Q: What does dielectric-dependent range-separated hybrid r2SCAN give for a vacancy of S beside a vacancy of S across the layer in free-standing monolayer 1T-PtS2 (remark: an unsure charge correction; such values missed their lab check)?
A: The (2+/1+) defect level above the top of the valence band is -0.03 eV, the (2+/1+) defect level below the bottom of the conduction band is 3.19 eV and the defect level ε(+2/+1) with respect to the vacuum level is -7.30 eV.

Q: What does DD-r2SCAN give for Ag in an interstitial position in baddeleyite-type HfO2 (in its lowest form at each charge) (remark: not checked against measurements)?
A: The (3+/2+) defect level above the top of the valence band is 1.42 eV, the pressure coefficient of the (+3/+2) transition level relative to the valence band maximum is -1 meV/GPa and the pressure dependence of the (+3/+2) level depth below EC, d(EC − ET)/dP is 9 meV/GPa.

Q: What does r2SCAN+rVV10 with spin–orbit coupling give for Zr_Mo–V_Se complex in free-standing monolayer 2H-MoSe2 (remark: such values missed their lab check)?
A: The (1+/0) defect level above the top of the valence band is -0.27 eV, the (1+/0) defect level below the bottom of the conduction band is 1.73 eV and the defect level ε(+1/0) with respect to the vacuum level is -5.75 eV.

Q: What does HSE06 give for W in an interstitial position in rutile TiO2 [No. 136] (remark: a lower state may be missing; the guest may have taken a host atom's site; spin-orbit coupling matters here, and is left out; less sure for a partly filled d or f shell; an unsure finite-size correction; the host's gap is unsure; this method missed its lab check)?
A: The (6+/4+) defect level above the top of the valence band is 2.98 eV and the (6+/4+) defect level below the bottom of the conduction band is 0.43 eV.

Task: estimate the rev-vdW-DF2 result for Sc adsorbed on free-standing single-layer 2H-WS2 (remark: such values missed their lab check).
Answer: (2+/1+) defect level above the top of the valence band -0.06 eV, (2+/1+) defect level below the bottom of the conduction band 1.93 eV, defect level ε(+2/+1) with respect to the vacuum level -5.99 eV, (1+/0) defect level above the top of the valence band 1.12 eV, (1+/0) defect level below the bottom of the conduction band 0.74 eV and defect level ε(+1/0) with respect to the vacuum level -4.81 eV

Q: What does rev-vdW-DF2 give for Cl_S substitutional impurity in free-standing monolayer SnS with a puckered honeycomb lattice (remark: depends on the cell's size; a carrier spreads over the cell; one charge is never the lowest in HSE06 (negative U); such values missed their lab check)?
A: The (1+/0) defect level above the top of the valence band is 1.27 eV, the (1+/0) defect level below the bottom of the conduction band is 0.23 eV, the defect level ε(+1/0) with respect to the vacuum level is -3.52 eV, the (0/1−) defect level above the top of the valence band is 1.65 eV, the (0/1−) defect level below the bottom of the conduction band is -0.14 eV and the defect level ε(0/-1) with respect to the vacuum level is -3.14 eV.

Q: What does G₀W₀@r2SCAN + r2SCAN relaxation energies give for W in an interstitial position in c-BP (remark: a lower state may be missing; spin-orbit coupling matters here, and is left out; less sure for a partly filled d or f shell; not converged with the cell's size; not checked against measurements)?
A: The (2+/1+) defect level above the top of the valence band is 0.30 eV and the (1+/0) defect level above the top of the valence band is 0.88 eV.

Task: estimate the rev-vdW-DF2 result for O_B–V_N complex in free-standing monolayer h-BN (remark: the same atoms are lower as another defect; such values missed their lab check).
Answer: (1+/0) defect level above the top of the valence band -0.36 eV, defect level ε(+1/0) with respect to the vacuum level -6.33 eV, (0/1−) defect level above the top of the valence band 4.03 eV and defect level ε(0/-1) with respect to the vacuum level -1.94 eV

Task: estimate the r²SCAN result for interstitial F in monoclinic ZrO2 [P21/c] (net spin 1 μB at charge 0 and 0 μB at charge -1, in a metastable form at charge -1) (remark: this method missed its lab check).
Answer: (0/1−) defect level above the top of the valence band 1.00 eV and (0/1−) defect level below the bottom of the conduction band 3.15 eV

Q: What does HSE06 give for an adatom of H on free-standing monolayer 2H-WTe2 (remark: the same atoms are lower as another defect; such values missed their lab check)?
A: The (1+/0) defect level above the top of the valence band is 0.95 eV, the (1+/0) defect level below the bottom of the conduction band is 0.58 eV, the defect level ε(+1/0) with respect to the vacuum level is -4.05 eV, the (0/1−) defect level above the top of the valence band is 1.28 eV, the (0/1−) defect level below the bottom of the conduction band is 0.25 eV and the defect level ε(0/-1) with respect to the vacuum level is -3.72 eV.

Task: estimate the HISS result for Ag on Zn's site in wurtzite ZnO [P63mc] (net spin 1 μB at charge 0 and 0 μB at charge -1) (remark: this method missed its lab check).
Answer: (0/1−) defect level above the top of the valence band 1.50 eV and (0/1−) defect level below the bottom of the conduction band 1.97 eV
As measured, ZnO (P63mc) has a defect level above the valence band of 200 meV (for Ag, acceptor, on Zn site) and a defect level below the conduction band of 0.23 eV (for Ag, acceptor, on Zn site).

Q: What does DD-RSH-CAM give for N in an interstitial position in 3C-SiC (remark: a lower state may be missing; a charge may not be stable; this method missed its lab check)?
A: The (0/1−) defect level above the top of the valence band is 2.41 eV and the (0/1−) defect level below the bottom of the conduction band is 0.04 eV.

Task: estimate the HSE06 result for N in an interstitial position in rhombohedral MoS2 (remark: a lower state may be missing; this method missed its lab check).
Answer: (0/1−) defect level above the top of the valence band 0.62 eV and (0/1−) defect level below the bottom of the conduction band 0.72 eV

Q: What does rev-vdW-DF2 give for an adatom of Ti on free-standing monolayer phosphorene (remark: the same atoms are lower as another defect; such values missed their lab check)?
A: The (1+/0) defect level above the top of the valence band is 0.00 eV, the (1+/0) defect level below the bottom of the conduction band is 0.78 eV and the defect level ε(+1/0) with respect to the vacuum level is -5.16 eV.

Task: estimate the HSE06 result for Co replacing Al in monoclinic ScAl7N8 [No. 8] (an ordered alloy, on the 2a site with 4 N neighbours at a mean 1.91 Å) (remark: less sure for a partly filled d or f shell; the host's gap may be too narrow; this method missed its lab check).
Answer: (1+/0) defect level above the top of the valence band 0.60 eV, (1+/0) defect level below the bottom of the conduction band 4.77 eV, (0/1−) defect level above the top of the valence band 2.08 eV, (0/1−) defect level below the bottom of the conduction band 3.30 eV, (1−/2−) defect level above the top of the valence band 5.03 eV and (1−/2−) defect level below the bottom of the conduction band 0.35 eV

Task: estimate the DD-RSH-CAM result for Mo replacing In in bixbyite In2O3 (on the 24d site with 6 O neighbours at a mean 2.19 Å) (remark: a lower state may be missing; less sure for a partly filled d or f shell; the host's gap may be too wide).
Answer: (3+/2+) defect level above the top of the valence band 2.19 eV, (3+/2+) defect level below the bottom of the conduction band 1.48 eV, (2+/1+) defect level above the top of the valence band 2.85 eV and (2+/1+) defect level below the bottom of the conduction band 0.82 eV

Q: What does r2SCAN with HSE06 band edges give for Re replacing Si in orthorhombic Si2ON2 [No. 36] (remark: spin-orbit coupling matters here, and is left out; less sure for a partly filled d or f shell; a charge may not be stable; an unsure finite-size correction; the carriers may be the host's own; the host's gap may be too narrow)?
A: The (3−/4−) defect level above the top of the valence band is 6.37 eV and the (3−/4−) defect level below the bottom of the conduction band is 0.25 eV.

Q: What does r²SCAN give for a pair made of Si replacing Ga and N replacing O in monoclinic InGaZnO4 [No. 10] (with its cations ordered, in its lowest form at each charge) (remark: not checked against measurements)?
A: The (1+/0) defect level above the top of the valence band is 0.68 eV, the pressure coefficient of the (+1/0) transition level relative to the valence band maximum is -17 meV/GPa and the pressure dependence of the (+1/0) level depth below EC, d(EC − ET)/dP is 37 meV/GPa.

Task: estimate the r²SCAN result for interstitial La in H-free amorphous SiOC at 9% C (mean over cells' lowest sites) (remark: not checked against measurements; the glass is a bond-switching model; a charge between them is left out, as it didn't stay on the guest).
Answer: (3+/1+) defect level above the top of the valence band 1.78 eV

Q: What does rev-vdW-DF2 give for In on W's site in free-standing monolayer 2H-WSe2 (remark: such values missed their lab check)?
A: The (1+/0) defect level above the top of the valence band is -0.07 eV, the (1+/0) defect level below the bottom of the conduction band is 1.67 eV, the defect level ε(+1/0) with respect to the vacuum level is -5.38 eV, the (0/1−) defect level above the top of the valence band is 0.91 eV, the (0/1−) defect level below the bottom of the conduction band is 0.69 eV and the defect level ε(0/-1) with respect to the vacuum level is -4.41 eV.

Task: estimate the DD-r2SCAN result for a pair made of H in an interstitial position and C replacing N in β-Si3N4 (in its lowest form at each charge) (remark: the pair may not be bound; its two charges lie on unlike sites or axes; not checked against measurements).
Answer: (2+/0) defect level above the top of the valence band 0.50 eV, pressure coefficient of the (+2/0) transition level relative to the valence band maximum 0 meV/GPa and pressure dependence of the (+2/0) level depth below EC, d(EC − ET)/dP 14 meV/GPa

Task: estimate the rev-vdW-DF2 result for substrate-free 1L-GaS with one adsorbed F atom (remark: the same atoms are lower as another defect; such values missed their lab check).
Answer: (1+/0) defect level above the top of the valence band 1.00 eV, (1+/0) defect level below the bottom of the conduction band 1.43 eV, defect level ε(+1/0) with respect to the vacuum level -5.45 eV, (0/1−) defect level above the top of the valence band 1.27 eV, (0/1−) defect level below the bottom of the conduction band 1.16 eV and defect level ε(0/-1) with respect to the vacuum level -5.18 eV

Q: What does HSE06 give for the C–vacancy pair in Ge (net spin 2 μB at charge -2 and 1 μB at charge -3) (remark: the spin is unsure; less sure for a partly filled level; depends on the cell's size)?
A: The (2−/3−) defect level above the top of the valence band is 0.61 eV and the (2−/3−) defect level below the bottom of the conduction band is 0.18 eV.

Q: What does r2SCAN+rVV10 with spin–orbit coupling give for Au_Pd in free-standing monolayer penta-PdS2 (remark: such values missed their lab check)?
A: The (1+/0) defect level above the top of the valence band is 0.48 eV, the (1+/0) defect level below the bottom of the conduction band is 0.93 eV, the defect level ε(+1/0) with respect to the vacuum level is -5.26 eV, the (0/1−) defect level above the top of the valence band is 1.80 eV, the (0/1−) defect level below the bottom of the conduction band is -0.39 eV and the defect level ε(0/-1) with respect to the vacuum level is -3.94 eV.

Task: estimate the DD-RSH-CAM result for Ti on Hf's site in HfZrO4 [P-1] (an ordered alloy) (remark: less sure for a partly filled d or f shell; this method missed its lab check).
Answer: (0/1−) defect level above the top of the valence band 4.12 eV, (0/1−) defect level below the bottom of the conduction band 2.40 eV, (1−/2−) defect level above the top of the valence band 5.88 eV and (1−/2−) defect level below the bottom of the conduction band 0.63 eV

Task: estimate the G₀W₀@r2SCAN + r2SCAN relaxation energies result for Ar in an interstitial position in sapphire (Al2O3) (remark: the carriers may be the host's own; a lower state may be missing; the guest may have taken a host atom's site; the host's gap may be too narrow; the carriers probably lie mostly on the host's atoms; not converged with the cell's size; not checked against measurements).
Answer: (2+/0) defect level above the top of the valence band 3.19 eV

Task: estimate the r2SCAN with HSE06 band edges result for substitutional Be in diamond (C) (remark: an unsure finite-size correction; the host's gap may be too narrow).
Answer: (1−/2−) defect level above the top of the valence band 2.38 eV and (1−/2−) defect level below the bottom of the conduction band 2.92 eV

Task: estimate the DD-r2SCAN result for Ag replacing Ga in GaN (net spin 2 μB at charge 0 and 1 μB at charge -1).
Answer: (0/1−) defect level above the top of the valence band 1.47 eV and (0/1−) defect level below the bottom of the conduction band 2.22 eV

Q: What does HSE06 (relaxed in HSE06) give for O interstitial in amorphous In-Zn-O (In:Zn = 5:1) (at a site where it rests at charge 0 as a peroxide ion, with O bonded to In at 2.24 Å, In at 2.26 Å, In at 2.48 Å, and O bonded to Zn at 1.99 Å, In at 2.16 Å, In at 2.47 Å) (remark: a learned potential made the glass; not checked against measurements, and a related check on crystals missed; one site in one model)?
A: The (0/2−) defect level above the top of the valence band is 1.34 eV.

Task: estimate the r2SCAN+rVV10 with spin–orbit coupling result for P_Se in free-standing monolayer penta-PdSe2 (remark: such values missed their lab check).
Answer: (1+/0) defect level above the top of the valence band -0.07 eV, (1+/0) defect level below the bottom of the conduction band 1.68 eV, defect level ε(+1/0) with respect to the vacuum level -5.68 eV, (0/1−) defect level above the top of the valence band 1.23 eV, (0/1−) defect level below the bottom of the conduction band 0.37 eV and defect level ε(0/-1) with respect to the vacuum level -4.37 eV

Task: estimate the DD-RSH-CAM result for Cd replacing Ta in B-Ta2O5 [No. 15] (remark: a charge may not be stable).
Answer: (3+/2+) defect level above the top of the valence band 1.51 eV, (3+/2+) defect level below the bottom of the conduction band 4.14 eV, (2+/1+) defect level above the top of the valence band 1.65 eV and (2+/1+) defect level below the bottom of the conduction band 4.00 eV

Task: estimate the r2SCAN+rVV10 result for C on Cl's site in free-standing monolayer ZrNCl (β) (remark: such values missed their lab check).
Answer: (0/1−) defect level above the top of the valence band 2.31 eV, (0/1−) defect level below the bottom of the conduction band -0.12 eV, defect level ε(0/-1) with respect to the vacuum level -4.63 eV, (1−/2−) defect level above the top of the valence band 3.04 eV, (1−/2−) defect level below the bottom of the conduction band -0.85 eV and defect level ε(-1/-2) with respect to the vacuum level -3.91 eV